Crystal  Symmetry  Case  Functional  PM-phase bandgap Eg with the frontier bands treated in DMFT [eV]  Persistent local magnetic moment along one axis in the paramagnetic state (frontier-band DMFT) [μB]
Ca2RuO4 (dicalcium ruthenate)  Pbca, no. 61  bands: r2scan, kelvin: 600  r2SCAN+DMFT on the frontier bands at 600 K, paramagnetic  1.8  2
CuO2  Pbca  bands: r2scan, kelvin: 600  r2SCAN+DMFT on the frontier bands at 600 K, paramagnetic  1.4  1